Simulation summary

Formula & System & Theory & Remark & Result \\
\hline
one potassium atom on free-standing monolayer 1H-WSe2 with a vacancy of one tungsten and three of its selenium neighbours (cut from the upper face) & at the transition state for passing through & r²SCAN+rVV10 & - & distortion energy of the sheet 1.84 eV \\
the reaction SiH2OH* → SiH2* + OH* on Mo(110) & - & r²SCAN+rVV10//rev-vdW-DF2 & not checked against measurements & energy change of the surface reaction, each species adsorbed on its own -0.38 eV \\